## amorphous SiO2, reaction Si-O + H2S → Si-SH + H-O of one molecule with one Si-O bond, at one 1.61 Å bond picked as typical, with the attacked Si bonded to 4 O, and the leaving O to 2 Si at an angle of 158° to the bond, before the molecule comes
r2SCAN+rVV10 results
remark: a learned potential made the glass
atoms-in-molecules (AIM) charge on the Si undergoing attack: 3.27 e
Bader charge q(O) of the leaving atom: -1.64 e

## transition state for the gas-phase ligand-exchange reaction MoOCl$_{4}$ + Al(C$_{2}$H$_{5}$)$_{3}$ → MoO(C$_{2}$H$_{5}$)Cl$_{3}$ + Al(C$_{2}$H$_{5}$)$_{2}$Cl, singlet pathway
ωB97X-D3(BJ) results
interatomic distance R(Al-Cl) of the incipient bond: 2.16 angstrom
Mayer bond order between the bond-forming Al and Cl atoms: 0.89